Simulation summary

- ordered Hg0.5Zn0.5S0.5Se0.5 (space group #156): PBEsol a-axis length 4.038 Å, lattice parameter c 13.47 Å, ρ_calc 6.582 g cm⁻³, average distance from each atom to its closest neighbor 2.444 Å, shortest interatomic distance 2.312 Å
- ordered Al0.5In0.5N (space group #115): PBEsol0 calculated band gap 2.76 eV [measured: Al0.5In0.5N (alloy, wurtzite, P63mc): optical gap = 2.56 eV (film, sputtered on sapphire, degenerate n-type 10^20-10^21 cm-3, Burstein-Moss shifted)]